Computed values

Formula & Space group & System & Method & Remark & Result \\
\hline
amorphous gallium zinc oxide with an atomic Ga:Zn ratio of 1:2 & - & Zn atom (bonded to 4 O; 2.48 Å from the defect) at an O vacancy holding two H (charge +2; as one H on metal and a hydroxyl; the missing O was bonded to 2 Ga and 1 Zn; nearest metals Ga at 1.8 Å, Ga at 1.9 Å, Zn at 2.3 Å, Zn at 2.7 Å and Zn at 3.6 Å) & r²SCAN & not checked against measurements; a learned potential made the glass; without the cell's charged background, about 0.2 eV higher per unit of positive charge; with the core hole its sign may differ & initial-state zinc 1s core-electron binding energy minus its mean value in the film without defects 0.53 eV; Zn 1s BE shift (initial state only, same atom, defective minus pristine) 0.56 eV \\
gas-phase oxidative addition Ir(hfac)(CO)2 + H2 → IrH2(hfac)(CO)2 & - & hfac: hexafluoroacetylacetonate & transition-state theory with Eckart tunneling on r²SCAN-D4//ωB97X-D3(BJ) & the same calculation in ωB97M-V missed its lab check on rates; may be far slower at low pressure & log10 k at 100 °C (high-pressure limit, k in cm³ molecule⁻¹ s⁻¹) -24.5; log10 k at 200 °C (high-pressure limit, k in cm³ molecule⁻¹ s⁻¹) -21.8; log10 k at 300 °C (high-pressure limit, k in cm³ molecule⁻¹ s⁻¹) -20.0; log10 k at 400 °C (high-pressure limit, k in cm³ molecule⁻¹ s⁻¹) -18.7 \\
Ga$_{2}$O$_{3}$ (amorphous) & - & Ga atom (with a share of the trapped electrons; neighbours O at 1.89, 1.98, 2.03 and 2.04 Å; nearest metal Ga at 2.45 Å; 1.5 Å from the defect) at an O vacancy (charge 0; the missing O was bonded to 3 Ga; nearest metals Ga at 1.4 Å, Ga at 1.5 Å, Ga at 2.3 Å, Ga at 3.2 Å and Ga at 3.6 Å) & LAK ΔSCF on r²SCAN geometries & not checked against measurements; a learned potential made the glass & ΔE$_{B}$(Ga 2p) with respect to the pristine-film Ga average -0.96 eV \\
B in place of one Ni atom 5.0 Å below the Ni/Si-terminated NiSi(010) surface & - & axes b < a < c & BEEF-vdW on rescaled rev-vdW-DF2 geometries & the same calculation in rev-vdW-DF2 missed its lab check on pure metals & substitutional formation energy E$_{f}$ (μ_B from gaseous BH$_{3}$ minus 3/2 H$_{2}$, μ_Ni from ferromagnetic solid Ni) 1.95 eV \\
hydrogenated a-Si containing 10 atomic percent hydrogen (represented by H$_{12}$Si$_{108}$) & - & reaction Si-Si + H2 → Si-H + H-Si of one molecule with one Si-Si bond, at one 2.37 Å bond picked for a low transition state, with the attacked Si bonded to 4 Si, and the leaving Si to 4 Si at angles of 84°, 121° and 131° to the bond, in the product & r²SCAN+rVV10 & a learned potential made the glass & distance d between the Si at the site of attack and the leaving Si 3.13 Å; distance of the molecule's attacking hydrogen atom from the attacked silicon atom 1.50 Å; distance of the transferred hydrogen from the incoming molecule's attacking hydrogen 1.99 Å; separation between the departing silicon and the hydrogen being transferred 1.48 Å \\
pseudomorphic Os film on Al(110) & - & - & PBEsol & the same calculation in r2SCAN+rVV10 missed its lab check on wetting; the first layer mixes with or tears the substrate; includes a change of the substrate itself & formation energy per atom of monolayer 1 relative to the unstrained bulk metal (negative = wetting) -0.04 eV; difference in surface energy between the 1 ML-covered and clean substrate, film atoms referenced to the bulk metal -0.06 J/m^2; first-layer binding energy per atom with respect to isolated gas-phase atoms (positive if bound) 9.50 eV \\
bare (111) face of copper & - & reaction RuCp2 → C10H9Ru* + H* (by C-H scission; RuCp2 = bis(cyclopentadienyl)ruthenium), cell footprint 0.88 nm² & rev-vdW-DF2//r²SCAN+rVV10 & not checked against measurements & E(adsorbed products) − E(separated reactants), with the surface annealed -0.23 eV \\
isolated slab of 6 cation layers cleaved from bulk brookite TiO$_{2}$ parallel to (001) & - & Miller indices referred to a 9.2 × 5.4 × 5.1 Å cell, clean surface & r²SCAN+rVV10 & not checked against measurements & eff. coordination no., cation layer 1 from the surface, avg. of both faces 4.2; eff. coordination no., cation layer 2 from the surface, avg. of both faces 5.1; eff. coordination no., cation layer 3 from the surface, avg. of both faces 5.7 \\
monoclinic HfO$_{2}$ & P2$_{1}$/c & Ti$_{\mathrm{i}}$ defect, total magnetic moment 0 μB for q = +2 and 1 μB for q = +1 & DD-r²SCAN + one-dimensional multiphonon theory with HSE06 coupling & the spin is unsure; a lower electronic state was found; from an extrapolated curve; other routes probably dominate; depends on where the coupling is taken; such values missed their lab check badly, and real capture can be far faster & direct multiphonon-emission cross section for conduction-band electron capture at 300 K, q = +2 1.1e-20 cm² \\
gas-phase dissociative ionization e⁻ + EtCOOH → CH3CH2CO2 + H⁺ + 2 e⁻ & - & parent molecule: propionic acid & CCSD(T)//ωB97X-D3(BJ) & - & reaction threshold energy from thermochemistry at 0 K 18.29 eV \\
gaseous MoCp2Cl & - & name: chlorobis(cyclopentadienyl)molybdenum & ωB97M-V//ωB97X-D3(BJ) & - & Mo 4d character of the excess-electron orbital in the relaxed anion 79 %; C 2p character of the excess-electron orbital in the relaxed anion 14 %; root-mean-square orbital radius r$_{rms}$ of the excess electron (relaxed anion) 1.6 Å \\
uncovered Al(110) substrate & - & recoil ejection of Al from the surface, 0.90 nm² cell at 0 K, one run after an energy transfer of 4.102 eV knocks the outermost Al outward along the normal, initially 7 Al–Al bonds to the surface & r²SCAN molecular dynamics & - & maximum force opposing ejection of the Al atom 1.20 eV/Å; Al height change z − z$_{0}$ at the peak restoring force 0.70 Å; angle between the flight direction and the surface normal as the Al comes clear 0 deg; tangential kinetic energy of the aluminum atom as it breaks free of the surface 0.00 eV; total kinetic energy of the slab atoms at the moment the Al comes clear 0.06 eV; maximum atomic displacement in the slab as the Al atom clears the surface 0.23 Å \\
C & Fd-3m & Cd on C's site, charge +1, 3 unpaired electrons, no free-carrier scattering, 1e20 defects/cm³ & HSE06 (partly with r²SCAN force constants) + T-matrix and Boltzmann transport & the same calculation in r2SCAN missed its lab check on dopants that give free carriers; leaves out scattering by the defect's spin or reorientation; from a small supercell, whose images affect the defect strongly & k$_{L}$ (T = 300 K, boundary scattering length 20 nm) 63.7 W m-1 K-1; k$_{L}$ (T = 300 K, boundary scattering length 100 nm) 176 W m-1 K-1; k$_{L}$ (T = 300 K, boundary scattering length 1000 nm) 342 W m-1 K-1 \\
bare (110) face of molybdenum & - & reaction MoCl5 → MoCl4* + Cl* at a full inhibitor layer of butylphosphonic acid (bound by BuPO3H2 → PC4H10O3* + ½ H2; 5.9 per nm²), less one molecule per cell,, surface cell area 1.54 nm², p = 10 Pa & transition-state theory on r²SCAN+rVV10 & not checked against measurements; a product has no bond to the surface, and might desorb; an unconfirmed saddle; each molecule is taken to wait as the bound ion; the inhibitors move aside, over an unknown barrier; the reference layer relaxed to a lower form; with estimated vibrations & decadic logarithm of the reverse reaction rate constant, k in s⁻¹, at 400 °C 3.6 \\
Ni5Ga3 & Cmmm & r2SCAN structure, axes c < a < b & r²SCAN & - & Sharvin conductance per unit area through the (111) plane 0.582 ×10¹⁵ S/m² \\
vapor-phase ligand metathesis of Ir(CH$_{2}$CHCH$_{2}$)(CO)$_{3}$ with Al(CH$_{3}$)$_{3}$ giving Ir(CH$_{3}$)(CO)$_{3}$ and Al(CH$_{2}$CHCH$_{2}$)(CH$_{3}$)$_{2}$ & - & - & transition-state theory with Eckart tunneling on PBE0-D3(BJ)//ωB97X-D3(BJ) & not checked against measurements; part of the path wasn't followed, so the barrier may be higher; a lower saddle may exist & log10 k at 100 °C (high-pressure limit, k in cm³ molecule⁻¹ s⁻¹) -23.3; log10 k at 200 °C (high-pressure limit, k in cm³ molecule⁻¹ s⁻¹) -21.6; log10 k at 300 °C (high-pressure limit, k in cm³ molecule⁻¹ s⁻¹) -20.5; log10 k at 400 °C (high-pressure limit, k in cm³ molecule⁻¹ s⁻¹) -19.7 \\
zincblende SiGe & F$\bar{4}$3m & F$_{\mathrm{i}}$–V$_{\mathrm{Ge}}$ complex, an ordered alloy, charge -1, spin 1, about Cs symmetry, nucleus: Ge with 3 Si at 2.39 to 2.42 Å, with the most spin, mean of 3 alike & r²SCAN on HSE06 geometries & - & Voronoi atomic spin population ρ 0.305 electrons \\
gas-phase electron-impact dissociative ionization e + Ti(SH)$_{4}$ → Ti(SH)$_{3}$⁺ + SH + 2e & - & - & CCSD(T)//ωB97X-D3(BJ) & not checked against measurements; some of this molecule's thresholds have a large triples correction & reaction threshold energy from thermochemistry at 0 K 10.85 eV \\
formation of the NH$_{3}$⁺ fragment ion via e⁻ + Si(NH$_{3}$) → Si + NH$_{3}$⁺ + 2e⁻ in the gas phase & - & - & CCSD(T)//ωB97X-D3(BJ) & not checked against measurements & reaction threshold energy from thermochemistry at 0 K 11.05 eV \\
amorphous indium zinc oxide with an atomic In:Zn ratio of 1:1 & - & Zn atom (bonded to 4 O; 2.25 Å from the defect) at an O vacancy holding one H (charge -1; as H on metal; the missing O was bonded to 4 In; nearest metals In at 1.9 Å, In at 2.1 Å, In at 2.3 Å, In at 2.6 Å and Zn at 3.1 Å) & r²SCAN & such values missed their lab check; a learned potential made the glass; it may ionize in a larger cell; metals trap two of the electrons, and in HSE06 such forms are almost never as stable as charge +1 & ⁶⁷Zn C_Q 15.9 MHz; electric field gradient asymmetry parameter 0.21 \\
CNH(a) → NH(a) + C(a), Al$_{3}$Ta(110), Al termination & - & - & r²SCAN+rVV10//rev-vdW-DF2 & the same calculation in rev-vdW-DF2 missed its lab check & activation energy from the adsorbed reactant 0.82 eV \\
surface reaction CCHCHCHCHCC(ads) + O(ads) → CCHCHCCHCC(ads) + OH(ads) on Ru(10$\bar{1}$5) & - & - & r²SCAN+rVV10//rev-vdW-DF2 & the same calculation in rev-vdW-DF2 missed its lab check; the barrier may be far too high, as the path may not begin at the reactant's lowest pose & E$_{a}$ relative to separately adsorbed reactants 1.72 eV \\
the aqueous equilibrium [Ga(NH3)2(H2O)4]³⁺ + NH3 ⇌ [Ga(NH3)3(H2O)3]³⁺ + H2O & - & - & r²SCAN-D4/SMD//B3LYP-D4 with no outer waters & the same calculation in ωB97M-V/SMD missed its lab check; the method's mean absolute error on like measurements is 8.8 log units & binding constant expressed as log10 K at 25 °C 6.2 \\
AlN(10-10), with one NH2 on each top Al and one H on each top N & - & reaction N-H* + ZrCp(NMe2)3 → N-Zr(C5H5)(NMe2)2* + HNMe2 (first ligand exchange), 0.93 nm² cell & RPBE//r²SCAN+rVV10 & r2SCAN+rVV10 missed its lab check on barriers; includes a rearrangement after desorption & overall kinetic barrier for reaction and desorption (largest cumulative climb between any state and a later one) 2.59 eV \\
Si$_{2}$H$_{6}$ adsorbed on the Si-terminated NbSi$_{2}$(10$\bar{1}$2) surface pre-covered by 5.2 I nm⁻² & - & 1.53 nm² of surface per periodic cell & optB88-vdW//rev-vdW-DF2 & a rough estimate, and no saddle & adlayer penetration energy, referenced to the gas-phase molecule 0.27 eV \\
gaseous InCl(OSiMe3) & - & name: chloro(trimethylsiloxo)indium & ωB97M-V//ωB97X-D3(BJ) & not checked against measurements & adiabatic electron affinity (AEA) 3.24 eV \\
O vacancy near an interface of the HfO$_{2}$/SiO$_{2}$/Si(001) stack & - & 2.6 Å into the amorphous SiO2 from interface 1, the upper (001) face of Si against SiO2, total charge 0, reaction: among the atoms of Si-Si + HF, a step that breaks F-H and forms Hf-O, O-Hf, Si-H and Si-F & RPBE & one path at one site in one model; the reactants have a lower arrangement; not checked against measurements & reaction energy (negative = exothermic) -3.52 eV \\
rutile-structured TiO$_{2}$ with 1 aluminum substituted for titanium and 1 interstitially incorporated hydrogen per 8 formula units & - & (101) film with in-plane lattice fixed to IrO$_{2}$, most favorable arrangement found, P1 symmetry, in the ideal rutile frame, one domain, fixed-cell response at 0 K & LDA & the same calculation in r2SCAN+rVV10 missed its lab check; for one orientation of the dopants; undoped rutile TiO2 comes out much too soft & minimum principal static relative permittivity 68.8; second-largest principal static dielectric constant 119; ε$_{static}$ (largest eigenvalue) 136 \\
Ru(EtCp)2 adsorbed on bare Ge(100), with buckled dimers (p(2×2)) & - & undissociated, 0.78 molecules/nm² & ωB97M-V//r²SCAN+rVV10 & the same calculation in r2SCAN+rVV10 missed its lab check & E$_{ad}$ (negative values indicate attraction to the surface) -1.13 eV \\
gaseous La(SH)3⁺ & - & doublet, cation of: tris(sulfanyl)lanthanum & ωB97X-D3(BJ) & - & shortest centre–ligand La–S bond distance 2.589 Å; longest center-to-ligand La–S distance 2.736 Å; smallest ∠(S–La–S) 61 deg; largest S–La–S bond angle 103 deg \\
sublimation 2 Sn(Me)3(OH)(s) → Sn2C6H20O2(g) & - & chain structure, space group P21, an ordered model of a disordered crystal & rev-vdW-DF2 & this method missed its lab check on differences between like compounds; probably too high, as the crystal has no thermal expansion or disorder & Δ$_{sub}$S at 298 K and 1 bar 289 J/(mol K) \\
non-crystalline In–Ga–Zn oxide with [In]:[Ga]:[Zn] = 5:1:3 & - & O atom (bonded to 3 In and 1 Ga; 3.13 Å from the defect) at an O vacancy (charge 0; the missing O was bonded to 3 In and 1 Zn; nearest metals In at 1.7 Å, In at 1.8 Å, In at 2.7 Å, Zn at 2.7 Å and In at 3.6 Å) & LAK on r²SCAN geometries & such values missed their lab check; a learned potential made the glass; the sign means little, as η is near 1 & nuclear quadrupole coupling constant C_Q of ¹⁷O -2.27 MHz \\